Q: What does r2SCAN give for AlAs [F-43m] (under a constant hydrostatic pressure of 8 GPa, in tension along [111], other stresses relaxed, stress and strain counted from the hydrostatic state)?
A: The volume change (at 1% tensile strain) is 0.5 %, the volume change (at 2.5% tensile strain) is 1.2 %, the volume change (at 5% tensile strain) is 2.4 %, the volume change (at 7.5% tensile strain) is 3.8 %, the volume change (at 10% tensile strain) is 5.3 % and the volume change (at 12.5% tensile strain) is 6.9 %.

Task: estimate the r2SCAN result for Ge on the Al site (Ge(Al)) in PtAl2 [Fm-3m].
Answer: Bader charge of Ge 0.28 e, magnetic moment of Ge 0 μB, relaxation volume 0.2 Å³, shortest Ge-Pt distance 2.56 Å and shortest Ge-Al distance 2.96 Å